Simulation summary

compound & case & theory & remark & equivalent sphere diameter below which it is more stable than the wurtzite (P63mc) phase (at that phase's density) [nm] \\
\hline
Wulff-shaped particle of rock salt (Fm-3m) GaN & with water at a chemical potential of -1.5 eV from a free molecule's energy at 0 K, from bulk and surface energies alone & r2SCAN+rVV10 & this method missed its lab check; rough under about 2 nm & 1.3 \\
Wulff-shaped particle of rock salt (Fm-3m) AlN & with water at a chemical potential of -1.5 eV from a free molecule's energy at 0 K, from bulk and surface energies alone & one-shot HSE06 on r2SCAN+rVV10 orbitals and geometries & the same calculation in r2SCAN+rVV10 missed its lab check; rough under about 2 nm & 1.6 \\